First-principles data

## amorphous InGaZnO4 of low density (5.24 g/cm³), O atom (neighbours Ga at 1.82 Å (which has 3 O), Zn at 1.86 Å (3 O), In at 2.26 Å (5 O); 2.61 Å from the defect) at an O vacancy (charge +1; the missing O was bonded to 2 Ga and 2 Zn; nearest metals Ga at 1.7 Å, Ga at 1.9 Å, Zn at 2.5 Å, Zn at 3.3 Å and Zn at 3.7 Å)
HSE06 on r2SCAN geometries results
remark: not checked against measurements; a learned potential made the glass; this form is never the stable one in HSE06
Fermi contact coupling A_iso of ¹⁷O: -33.5 MHz
principal ¹⁷O hyperfine coupling constant of smallest magnitude: -22.2 MHz
principal value of A(¹⁷O) with the second-largest magnitude: -22.6 MHz
principal ¹⁷O hyperfine coupling constant of largest magnitude: -55.9 MHz